DFT results

Pu$_{3}$Ga (#99) | DFT (PBEsol) | electronic density of states near the Fermi level (within about 0.4 eV) 2.471 states/eV per atom | G$_{Hill}$ 32.49 GPa | VRH Young's modulus 87.21 GPa | C$_{11}$ 202.0 GPa | C$_{12}$ 47.32 GPa | C$_{13}$ 75.70 GPa
Mg3Hg4Se2Te5 (R3m) | hybrid DFT (HSE06) | atomic volume 32.5 Å3/atom
Tl2VI5Br (I4mm), on the lattice of Cs2VI5Br | DFT (r2SCAN) | magnetic moment 0.11 μB/atom
Nb5Mn4Ru (P4/mmm), +2% biaxial strain in the (001) plane | PET-OMat-S (machine-learned potential) | atomic volume 15.2 Å3/atom